With r²SCAN, we obtain for a (010)-oriented surface of Mn₃Pb (Cmcm, orthorhombic) a surface formation energy of 0.6 J m-2.

Calculations on a (301)-oriented surface of CuScSiS₄ (I-4, tetragonal) with r²SCAN yield a surface formation energy of 0.4 J m-2.

With r²SCAN, we obtain for the (100) surface of Co3Ni4Pt (Amm2) a surface formation energy of 2.0 J m-2.

With r²SCAN, we obtain for a (011)-oriented surface of Ba₂SrCu₃O₇ (Pmmm, orthorhombic) a surface formation energy of 1.0 J m-2.

With GGA-PBEsol, we obtain for a (100)-oriented surface of TiTaCo₆ (Fm-3m, cubic) (no spin) a surface formation energy of 3.3 J m-2.

Calculations on a (0001)-oriented surface of CoRhO₃ (R3c, rhombohedral) (no spin) with r²SCAN (remark: may be polar) yield a surface formation energy of 1.7 J m-2.

With r2SCAN+rVV10, we obtain for a (1-12)-oriented surface of Ge₄Se₃S (P-1, triclinic) a surface formation energy of 0.3 J m-2.

With r²SCAN, we obtain for a (102)-oriented surface of SrSiAs₂ (I-42d, tetragonal) a surface formation energy of 0.7 J m-2.

With r²SCAN, we obtain for a (102)-oriented surface of Zr₄PtSi₄ (P2₁/c, monoclinic) a surface formation energy of 1.6 J m-2.

Calculations on a (110)-oriented surface of NbWMn₂ (Fm-3m, cubic) (no spin) with r²SCAN yield a surface formation energy of 2.8 J m-2.

With r²SCAN, we obtain for a (112)-oriented surface of Fe₆CoRh₂ (I4/mmm, tetragonal) a surface formation energy of 2.6 J m-2.

With r2SCAN+rVV10, we obtain for the (01-1) surface of Pb3YbSn2S8 (P1) (remark: perhaps lowered by a distortion) a surface formation energy of 0.4 J m-2.